Simulation summary

Crystal	Space group	Theory	Constant-volume specific heat capacity at 298 K [J/g·K]
GaInZnTe2Se2	#5	r2SCAN+rVV10	0.252